First-principles data

yttrium niobium selenide YNbSe4 (space group #15) by r²SCAN -> average distance d_avg from Nb to the 6 nearest atoms 2.599 Å